Task: estimate the perturbation theory (r2SCAN) result for monoclinic CsIn5Te8 in P2 (temperature: 600, bands: hse06, carriers: holes, doping: 19).
Answer: high-frequency dielectric constant used as input to AMSET 6.7

Q: What does perturbation theory (r2SCAN) give for Sn4AsP3 in R-3 (temperature: 600, bands: hse06, carriers: holes, doping: 19)?
A: The high-frequency dielectric constant used as input to AMSET is 15.0.

Task: estimate the perturbation theory (r2SCAN) result for monoclinic In4S3 in C2/m (temperature: 600, bands: hse06, carriers: holes, doping: 19).
Answer: high-frequency dielectric constant used as input to AMSET 9.3

Task: estimate the perturbation theory (r2SCAN) result for Y3InTe6 in Cmc21 (temperature: 900, bands: hse06, carriers: holes, doping: 19).
Answer: high-frequency dielectric constant used as input to AMSET 9.2

Task: estimate the perturbation theory (r2SCAN+U) result for GeWO4 in P213 (temperature: 600, bands: hse06, carriers: holes, doping: 19).
Answer: high-frequency dielectric constant used as input to AMSET 3.7

Q: What does perturbation theory (r2SCAN) give for orthorhombic Na3HTe in Pnma?
A: The high-frequency dielectric constant used as input to AMSET is 4.0.

Task: estimate the perturbation theory (r2SCAN) result for cubic AgSe in Pa-3 (temperature: 300, bands: hse06, carriers: holes, doping: 19).
Answer: high-frequency dielectric constant used as input to AMSET 8.9

Task: estimate the perturbation theory (r2SCAN) result for orthorhombic KNaAl2Sb8 in Pmn21 (temperature: 600, bands: hse06, carriers: electrons, doping: 19).
Answer: high-frequency dielectric constant used as input to AMSET 12.3

Task: estimate the perturbation theory (r2SCAN) result for demicheleite-(I) (bismuth thioiodide) in Pnma (temperature: 900, bands: hse06, carriers: electrons, doping: 19).
Answer: high-frequency dielectric constant used as input to AMSET 7.9

Task: estimate the perturbation theory (r2SCAN) result for cubic ThIrSb in F-43m (temperature: 900, bands: hse06, carriers: holes, doping: 19).
Answer: high-frequency dielectric constant used as input to AMSET 20.8

Q: What does perturbation theory (r2SCAN) give for 3R-CuRhO2 (temperature: 600, bands: hse06, carriers: holes, doping: 21)?
A: The high-frequency dielectric constant used as input to AMSET is 9.7.

Q: What does perturbation theory (r2SCAN) give for ternary skutterudite Ge3Ir2Se3 in R-3?
A: The high-frequency dielectric constant used as input to AMSET is 13.7.

Task: estimate the perturbation theory (r2SCAN) result for trigonal Pb3Te2Se in P-3m1 (temperature: 900, bands: hse06, carriers: electrons, doping: 19).
Answer: high-frequency dielectric constant used as input to AMSET 21.4

Q: What does perturbation theory (r2SCAN) give for rhombohedral SnGeTe2 in R3m?
A: The high-frequency dielectric constant used as input to AMSET is 17.4.

Q: What does perturbation theory (r2SCAN) give for trigonal InGeTe3 in P-31m?
A: The high-frequency dielectric constant used as input to AMSET is 11.8.

Q: What does perturbation theory (r2SCAN) give for tetragonal RbTlIn2Se4 in P4/nbm (temperature: 600, bands: hse06, carriers: electrons, doping: 19)?
A: The high-frequency dielectric constant used as input to AMSET is 6.6.

Q: What does perturbation theory (r2SCAN) give for monoclinic BaSn7S8 in Cm (temperature: 600, bands: hse06, carriers: holes, doping: 19)?
A: The high-frequency dielectric constant used as input to AMSET is 9.5.

Task: estimate the perturbation theory (r2SCAN) result for orthorhombic Y3AlPo6 in Cmc21 (temperature: 900, bands: hse06, carriers: holes, doping: 19).
Answer: high-frequency dielectric constant used as input to AMSET 10.2

Task: estimate the perturbation theory (r2SCAN) result for V2O5 in C2/m.
Answer: high-frequency dielectric constant used as input to AMSET 5.3

Task: estimate the perturbation theory (r2SCAN) result for cubic PtGeTe in P213 (temperature: 300, bands: hse06, carriers: holes, doping: 19).
Answer: high-frequency dielectric constant used as input to AMSET 25.6

Q: What does perturbation theory (r2SCAN) give for rhombohedral SbSiTe3 in R-3 (temperature: 600, bands: hse06, carriers: electrons, doping: 19)?
A: The high-frequency dielectric constant used as input to AMSET is 15.7.

Task: estimate the perturbation theory (r2SCAN) result for NiGeS in P213 (temperature: 600, bands: hse06, carriers: holes, doping: 19).
Answer: high-frequency dielectric constant used as input to AMSET 29.2

Q: What does perturbation theory (r2SCAN) give for AgCuZn2Au2Si2Te8 in P2?
A: The high-frequency dielectric constant used as input to AMSET is 11.9.

Task: estimate the perturbation theory (r2SCAN) result for rhombohedral CaMg4SnBi2 in R-3m (temperature: 900, bands: hse06, carriers: electrons, doping: 19).
Answer: high-frequency dielectric constant used as input to AMSET 12.2

Task: estimate the perturbation theory (r2SCAN) result for rhombohedral BiInSe3 in R3m.
Answer: high-frequency dielectric constant used as input to AMSET 12.0

Q: What does perturbation theory (r2SCAN) give for cubic ZrPtSi in F-43m (temperature: 300, bands: hse06, carriers: holes, doping: 19)?
A: The high-frequency dielectric constant used as input to AMSET is 14.8.

Task: estimate the perturbation theory (r2SCAN) result for tetragonal TlBiS4 in P4/nbm (temperature: 900, bands: hse06, carriers: electrons, doping: 19).
Answer: high-frequency dielectric constant used as input to AMSET 11.5

Task: estimate the perturbation theory (r2SCAN) result for rhombohedral thallium bismuth ditelluride (TlBiTe2) in R3m (temperature: 300, bands: hse06, carriers: electrons, doping: 19).
Answer: high-frequency dielectric constant used as input to AMSET 18.3

Task: estimate the perturbation theory (r2SCAN) result for trigonal Cs2PdC2 in P-3m1 (temperature: 600, bands: hse06, carriers: electrons, doping: 19).
Answer: high-frequency dielectric constant used as input to AMSET 4.9

Task: estimate the perturbation theory (r2SCAN) result for tetragonal cadmium diarsenide (CdAs2) in I4122 (temperature: 300, bands: hse06, carriers: holes, doping: 19).
Answer: high-frequency dielectric constant used as input to AMSET 12.4

Task: estimate the perturbation theory (r2SCAN) result for monoclinic Ag2PtO3 in Cm (temperature: 900, bands: hse06, carriers: electrons, doping: 19).
Answer: high-frequency dielectric constant used as input to AMSET 9.5

Task: estimate the perturbation theory (r2SCAN) result for rhombohedral CdInAsS in R3m.
Answer: high-frequency dielectric constant used as input to AMSET 8.5